Formula; Space group; Theory; Bulk modulus B [GPa]
Hf3Ni7Si4; C2/m; r2SCAN; 195
CaZrP2; R-3m; r2SCAN; 86